Calculated properties

formula & symmetry & case & theory & remark & result \\
\hline
Zn5SSe2Te2 & I-4m2 & - & DFT (PBEsol) & - & atomic volume 24 A^3/atom \\
B11 TiAg & P4/nmm & (101) surface, 5.4 Å film & r2SCAN+SOC & doubtful & DOS within ~0.2 eV of EF 1.056 states/eV per atom \\
MgCa2Ba & P4/mmm, No. 123 & - & HSE06 hybrid DFT & - & DOS within ~0.4 eV of EF 1.000 states/eV per atom \\
AgBa2 & P31m, No. 157 & Cd on the Ag site (Cd(Ag)) (site 1 of 2), 1 in 9 & HSE12s & - & DOS within ~0.4 eV of EF 1.068 states/eV per atom \\